Calculated properties

zinc nickel oxide (Zn5NiO6) (space group C2/m) (sheared by +1.5% between the [100] and [010] axes) was studied in PET-OMat-S (machine-learned potential), where its strain energy per atom equals 0.453 meV atom⁻¹ and its σ_shear equals 0.984 GPa. Within GAM, ordered Cd0.5Hg0.5S0.5Te0.5 (space group Pmm2) (+0.8% isotropic strain within the (001) plane) is found to have a strain energy per atom of 0.324 meV atom⁻¹ and an avg. in-plane stress (+ = tension) of 0.302 GPa.